At the rVV10 level, Sc2TeSe (space group P3m1) (+1.6% biaxial strain in the (0001) plane) shows a theoretical energy band gap of 0.00 eV.

At the rev-vdW-DF2 level, SnZnO2 (space group P4mm, #99) shows an atomic volume of 17.3 A^3/atom.

According to SevenNet-0 (machine-learned potential), ordered Sc0.6In0.4N (space group I4/mmm, #139) (+1.5% uniaxial strain along [001]) has an energy relative to the unstrained structure of 1.959 meV per atom and a σ (uniaxial, tension positive) of 3.402 GPa.

According to r²SCAN, Sn4PbS5 (space group I4/mmm, #139) (+1.5% biaxial strain in the (001) plane, other dimensions held) has an energy relative to the unstrained structure of 5.258 meV per atom and a half-trace of the in-plane stress tensor (compression negative) of 2.212 GPa.